Crystal & Symmetry & System & Method & Theoretical smallest direct gap [eV] \\
\hline
Zn$_2$MgS$_3$ & Cc, no. 9 & shear strain of +5.4% between the [001] and [010] directions & HSE06@PBE & 3.698 \\
Mg2SSe & R-3m & - & PBEsol & 2.696 \\